First-principles data

Within r²SCAN, intermetallic SrPt2Al (space group #166) is found to have an interband ε2 (0.5 eV) of 65, an interband ε2 (0.75 eV) of 43, an interband ε2 (1 eV) of 40, an interband ε2 (1.25 eV) of 31, an interband ε2 (1.5 eV) of 20 and an interband ε2 (2 eV) of 12.
HoAgS2 (holmium silver sulfide) (space group #92) was studied in HSE06 (remark: 4f levels left out), where its calculated band gap equals 2.62 eV.
Within r²SCAN+rVV10, C10H12ClN3O (space group #2) is found to have a hole mass (at 15° from b) of 7.3 m_e and a hole mass (at 16° from [1−1−1]) of 9.7 m_e.
Within r²SCAN, rock-salt GaTe (space group Fm-3m) (remark: metallic, and in good metals electrons carry most of the heat) is found to have a bulk over shear modulus of 2.33, a longitudinal sound speed of 3.60 km/s, a transverse sound speed of 1.88 km/s, a mean sound speed of 2.10 km/s, a Debye temperature of 214 K and a minimum lattice thermal conductivity of 0.48 W/(m K). When GaTe (monoclinic, C2/m) is measured, the Debye temperature is 158 K.
Within r²SCAN+U, Li8NpO6 (lithium neptunium oxide) (space group #148) is found to have a magnetisation of 0.24 T.
Sr2ZrVO6 (strontium zirconium vanadium oxide) (space group #2) was studied in r²SCAN+U, where its energy above hull equals 20 meV/atom and its density equals 5.41 g/cm³.
Within r²SCAN, Sc6Sb5As (space group #12) is found to have an electrons per atom (filled shells, Sc 3d) of 1.8, a band centre from the Fermi level (filled shells, Sc 3d) of -2.24 eV, an electrons per atom (filled shells, Sb 5s) of 1.6, a band centre from the Fermi level (filled shells, Sb 5s) of -9.34 eV, an electrons per atom (filled shells, Sb 5p) of 4.0 and a band centre from the Fermi level (filled shells, Sb 5p) of -2.49 eV.
Within r²SCAN, CoRuAlSi (cobalt ruthenium aluminum silicide) (space group #47) is found to have an interband ε2 (0.5 eV) of 21, an interband ε2 (0.75 eV) of 21, an interband ε2 (1 eV) of 24, an interband ε2 (1.25 eV) of 21, an interband ε2 (1.5 eV) of 16 and an interband ε2 (2 eV) of 17.